PdNiSn2 (Pmc21), -3% uniaxial deformation along [010] by PBEsol (remark: doubtful) => E(ε) − E(0) 2.111 meV/atom